| Compound | Symmetry | System | Method | Result |
|---|---|---|---|---|
| Au3Ag2Cu2Al2 | P3m1 | at 6 GPa | r²SCAN+D3(BJ) | electronic density of states near the Fermi level (within about 0.2 eV) 0.260 states/eV per atom |
| AlCuLa$_2$ | P4/mmm, #123 | - | rSCAN | electronic density of states near the Fermi level (within about 0.2 eV) 0.789 states/eV per atom; mean Fermi velocity ⟨v$_F$⟩ 3.533 10⁵ m/s |
| MoSiC2 | P3m1 | - | GGA-PBE | electronic density of states near the Fermi level (within about 0.2 eV) 0.422 states/eV per atom |
| Bi$_3$Au | P4/mmm, #123 | - | r²SCAN+D3(BJ) | electronic density of states near the Fermi level (within about 0.2 eV) 0.441 states/eV per atom; mean Fermi velocity ⟨v$_F$⟩ 11.45 10⁵ m/s |